TiTaCN (R3m), neutral N-on-C antisite, 28-atom cell by RPBE -> density of states within about 0.4 eV of the Fermi level 0.347 states/eV per atom
Nb2C (P-3m1), (11-20) surface, 7.8 Å film by LDA -> calculated band gap 0.00 eV [expt.: bulk NbC0.5 (alloy, orthorhombic): band gap 0 eV (a metal, no gap)]
GeSnO4 (Cmmm) by rev-vdW-DF2 (remark: doubtful: it includes the strain energy of another functional's geometry) -> formation energy -1.79 eV per atom
L12 yttrium trialuminide, Pb$_{Al}$, 1 out of 24 by PET-MAD-S 1.6 (machine-learned potential) -> substitution energy 0.47 eV
IrCo5 (Cmmm) by MACE-MPA-0 (machine-learned potential) -> volume 11.7 Å³ per atom
MgCdZn2S4 (P3m1), (11-20) surface, 7.8 Å film by r2SCAN -> ionization potential 6.40 eV
θ-CuGa2 (P4/mmm) by LDA -> density of states within about 0.4 eV of the Fermi level 0.253 states/eV per atom
(11$\bar{2}$0) trigonal zinc silicon nitride surface (P3m1), film thickness 7.6 Å by PW91 -> electron affinity 4.10 eV